Simulation summary

Hf3Sc2 (space group Cmcm) | PBEsol | ΔH_f -0.01 eV/atom
PtZn2O4 (space group Imma) | the study of doping limits (r2SCAN, against HSE06's band edges) | n-type dopability limit below the conduction-band minimum (CBM) 0.77 eV | p-type pinning level E_pin − E_VBM 0.36 eV
GeIrSe (space group P2_1/c) | r2SCAN | bulk modulus K 148 GPa
Pb3Mg3Lu2 (space group P6_3/mcm) | r2SCAN | ΔH_f -0.32 eV/atom
Zr9Hf3O23 (space group P1) | r2SCAN | ρ 6.80 g cm⁻³ | ΔE vs. competing phases 36 meV per atom | cohesive energy 7.55 eV/atom
Ac3CsSbAsTe2 (space group P2/m) | the study of doping limits (r2SCAN+rVV10, against HSE06's band edges) | p-type pinning level E_pin − E_VBM 0.76 eV | n-type dopability limit below the conduction-band minimum (CBM) -0.95 eV
NaTi6O12 (space group C2/m) | r2SCAN | shear modulus μ 60 GPa | Young's modulus of elasticity 159 GPa
ThPd6LaSe4S4 (space group P23) | r2SCAN | ΔH_f -1.03 eV/atom
N4O4 (space group P4_2/mnm) | HSE06 | computed band gap 4.66 eV
Ta4Ti3Ba8O24 (space group P-3m1) | r2SCAN | bulk modulus K 144 GPa
Mn2WVSi8 (space group Pmmm) | r2SCAN | maximum local magnetic moment 1.09 μB | magnetisation μ_0M 0.00 T | magnitude of the spin polarisation P at the Fermi energy 30 % | E(lowest non-FM order) − E(FM) -13 meV per magnetic atom
Ru3Hf (space group Cmcm) | r2SCAN | magnetic moment 0.00 μ_B/atom